{"compound": "(0 1 0) Pb3SnTe4 surface", "space_group": "Pmn2_1, orthorhombic", "system": "Te-terminated, with Sn beneath", "method": "r2SCAN+rVV10", "outward shift δz of outer Te atoms with respect to mid-slab [angstrom]": -0.10}
{"compound": "(1 0 0) Fe2Pt3 surface", "space_group": "Fdd2, orthorhombic", "system": "Pt-terminated, with Fe beneath", "method": "DFT (r2SCAN)", "outward shift δz of outer Pt atoms with respect to mid-slab [angstrom]": -0.13}
{"compound": "(0 1 0) Mg2PdGa2 surface", "space_group": "C2/m, monoclinic", "system": "Mg2PdGa2-terminated, with Mg2PdGa2 beneath", "method": "DFT (r2SCAN)", "outward shift δz of outer Ga atoms with respect to mid-slab [angstrom]": 0.25, "outward shift δz of outer Pd atoms with respect to mid-slab [angstrom]": -0.01}
{"compound": "(1 0 0) tricobalt boride surface", "space_group": "Pnma, orthorhombic", "system": "Co-terminated, with B beneath", "method": "DFT (r2SCAN)", "outward shift δz of outer Co atoms with respect to mid-slab [angstrom]": -0.21}
{"compound": "(1 0 3) Ruddlesden-Popper SrLa2Al2O7 surface", "system": "terminated by half a layer of Sr, with O beneath", "method": "DFT (r2SCAN)", "outward shift δz of outer Sr atoms with respect to mid-slab [angstrom]": -0.22}
{"compound": "(0 0 1) Sc2Mn3Ru surface", "space_group": "C2/m, monoclinic", "system": "terminated by half a layer of Ru, with Sc beneath", "method": "DFT (r2SCAN)", "outward shift δz of outer Ru atoms with respect to mid-slab [angstrom]": -0.21}
{"compound": "(1 0 0) monoclinic arsenic(III) telluride surface", "system": "Te-terminated, with As beneath", "method": "r2SCAN+rVV10", "outward shift δz of outer Te atoms with respect to mid-slab [angstrom]": -0.03}
{"compound": "(01-15) SrSn2As2 surface", "space_group": "R-3m, rhombohedral", "system": "SnAs-terminated, with Sr beneath", "method": "r2SCAN+rVV10", "outward shift δz of outer As atoms with respect to mid-slab [angstrom]": -0.02, "outward shift δz of outer Sn atoms with respect to mid-slab [angstrom]": -0.34}
{"compound": "(0 0 1) BaZn(CN2)2 surface", "space_group": "Pbca, orthorhombic", "system": "N-terminated, with C beneath", "method": "DFT (r2SCAN)", "outward shift δz of outer N atoms with respect to mid-slab [angstrom]": -0.34}
{"compound": "(2 0 -1) NiPt3B2 surface", "space_group": "C2/m, monoclinic", "system": "Pt-terminated, with PtB beneath", "method": "DFT (r2SCAN)", "outward shift δz of outer Pt atoms with respect to mid-slab [angstrom]": -0.17}
{"compound": "(11-20) Sc6IrO12 surface", "space_group": "R-3, rhombohedral", "system": "Sc-terminated, with O beneath", "method": "DFT (r2SCAN)", "outward shift δz of outer Sc atoms with respect to mid-slab [angstrom]": -0.34}
{"compound": "(1 0 0) sodium aluminum tetrafluoride surface", "space_group": "Cmcm, orthorhombic", "system": "NaAlF4-terminated, with NaAlF4 beneath", "method": "DFT (r2SCAN)", "outward shift δz of outer Al atoms with respect to mid-slab [angstrom]": -0.12, "outward shift δz of outer Na atoms with respect to mid-slab [angstrom]": -0.15}
{"compound": "(10-10) BaTaS3 surface", "space_group": "P6_3/mmc, hexagonal", "system": "BaS-terminated, with 2 S beneath", "method": "DFT (r2SCAN)", "outward shift δz of outer Ba atoms with respect to mid-slab [angstrom]": -0.48, "outward shift δz of outer S atoms with respect to mid-slab [angstrom]": 0.02}
{"compound": "(0 0 1) trizinc diarsenate surface", "space_group": "P2_1/c, monoclinic", "system": "terminated by half a layer of Zn, with O beneath", "method": "DFT (r2SCAN)", "outward shift δz of outer Zn atoms with respect to mid-slab [angstrom]": -1.02}
{"compound": "YRu2RhB2", "space_group": "Cmmm", "system": "(001) surface, ending in half a plane of YB2 over Ru2Rh", "method": "DFT (r2SCAN)", "outward shift δz of outer B atoms with respect to mid-slab [angstrom]": -0.29, "outward shift δz of outer Y atoms with respect to mid-slab [angstrom]": 0.03}
{"compound": "(1 0 0) MnFeGa surface", "space_group": "Pnma, orthorhombic", "system": "Mn-terminated, with Fe beneath", "method": "DFT (r2SCAN)", "outward shift δz of outer Mn atoms with respect to mid-slab [angstrom]": -0.06}
{"compound": "(1 0 0) Zr4CuO2 surface", "space_group": "Cmcm, orthorhombic", "system": "Zr4CuO2-terminated, with Zr4CuO2 beneath", "method": "DFT (r2SCAN)", "outward shift δz of outer Cu atoms with respect to mid-slab [angstrom]": 0.13, "outward shift δz of outer O atoms with respect to mid-slab [angstrom]": -0.16}
{"compound": "(1 0 0) W2FeB2 surface", "space_group": "P4/mbm, tetragonal", "system": "terminated by half a layer of Fe, with B beneath", "method": "DFT (r2SCAN)", "outward shift δz of outer Fe atoms with respect to mid-slab [angstrom]": -0.06}
{"compound": "Ta2C", "space_group": "Pnnm", "system": "(100) surface, ending in half a plane of C over 2 Ta", "method": "DFT (r2SCAN)", "outward shift δz of outer C atoms with respect to mid-slab [angstrom]": -0.28}
{"compound": "(0 0 1) AgZn2AlSe4 surface", "space_group": "I-42m, tetragonal", "system": "terminated by half a layer of Zn, with 2 Se beneath", "method": "DFT (r2SCAN)", "outward shift δz of outer Zn atoms with respect to mid-slab [angstrom]": -1.32}
{"compound": "(1 0 3) NdScSb surface", "space_group": "I4/mmm, tetragonal", "system": "terminated by half a layer of Sc, with Sb beneath", "method": "r2SCAN+rVV10", "outward shift δz of outer Sc atoms with respect to mid-slab [angstrom]": -0.10}
{"compound": "(10-10) Ti6Si2B surface", "space_group": "P-62m, hexagonal", "system": "Ti-terminated, with Si beneath", "method": "DFT (r2SCAN)", "outward shift δz of outer Ti atoms with respect to mid-slab [angstrom]": -0.20}
{"compound": "SrMgAsF", "space_group": "P4/nmm", "system": "(101) surface, ending in Sr over MgF", "method": "DFT (r2SCAN)", "outward shift δz of outer Sr atoms with respect to mid-slab [angstrom]": -0.35}
{"compound": "(3 1 0) sillenite-type Bi12GeO20 surface", "system": "terminated by Bi (out of Bi2O3), with half a layer of O, 3 O, half a layer of O, O, BiO3 (out of Bi2O3) and BiO beneath", "method": "DFT (r2SCAN)", "outward shift δz of outer Bi atoms with respect to mid-slab [angstrom]": -0.09}
{"compound": "(11-20) Sm3MnGaS7 surface", "space_group": "P6_3, hexagonal", "system": "Sm-terminated, with SmS2 beneath", "method": "DFT (r2SCAN)", "outward shift δz of outer Sm atoms with respect to mid-slab [angstrom]": -0.44}
{"compound": "(0 1 0) Zr2TaC2 surface", "space_group": "C2/c, monoclinic", "system": "terminated by half a layer of Zr, with half a layer of Zr and ZrC2 beneath", "method": "DFT (r2SCAN)", "outward shift δz of outer Zr atoms with respect to mid-slab [angstrom]": -0.21}
{"compound": "(1 1 -1) Ti4CN surface", "space_group": "P2_1/c, monoclinic", "system": "Ti-terminated, with Ti2CN beneath", "method": "DFT (r2SCAN)", "outward shift δz of outer Ti atoms with respect to mid-slab [angstrom]": -0.12}
{"compound": "ThCr2Si2-type BaRh2As2", "space_group": "I4/mmm", "system": "(001) surface, ending in half a plane of Ba over As", "method": "DFT (r2SCAN)", "outward shift δz of outer Ba atoms with respect to mid-slab [angstrom]": -0.44}
{"compound": "(0 1 0) Ca7NbSi2N9 surface", "space_group": "P2_1/m, monoclinic", "system": "Ca-terminated, with 2 Ca beneath", "method": "DFT (r2SCAN)", "outward shift δz of outer Ca atoms with respect to mid-slab [angstrom]": -0.27}
{"compound": "(1 1 0) Ru2VGa surface", "space_group": "Fm-3m, cubic", "system": "Ru2VGa-terminated, with Ru2VGa beneath", "method": "DFT (r2SCAN)", "outward shift δz of outer Ru atoms with respect to mid-slab [angstrom]": -0.09, "outward shift δz of outer V atoms with respect to mid-slab [angstrom]": -0.16, "outward shift δz of outer Ga atoms with respect to mid-slab [angstrom]": 0.26}
{"compound": "PbSnTe2", "space_group": "R-3m", "system": "(0001) surface, ending in half a plane of Sn over Te", "method": "r2SCAN+rVV10", "outward shift δz of outer Sn atoms with respect to mid-slab [angstrom]": -0.37}
{"compound": "(1 0 0) cubic magnesium fluorozirconate surface", "system": "terminated by half a layer of F, with MgZrF4 beneath", "method": "DFT (r2SCAN)", "outward shift δz of outer F atoms with respect to mid-slab [angstrom]": 0.04}